DFT results

| formula | space group | theory | reflectance dip wavelength [nm] | reflectance at the dip [%] |
|---|---|---|---|---|
| La2Pd6B | R-3m | r²SCAN | 430 | 41 |
| Zr4AuGaC2 | P-6m2 | r²SCAN | 510 | 40 |
| Ta2Ni9Al | P4/mmm | r²SCAN | 630 | 58 |
| cubic ordered Ba₀.₅Ca₀.₅Pt₂ | F4̄3m, No. 216 | r²SCAN | 440 | 39 |